DFT results

HSE06 gives an aluminum interstitial (Al$_{i}$) in cubic Mg1 Se4 Zn3 (space group P$\bar{4}$3m) (atomically ordered alloy) a nearest-neighbour distance d$_{NN}$ of Al (neighbour: Se), charge +3 of 2.40 angstrom.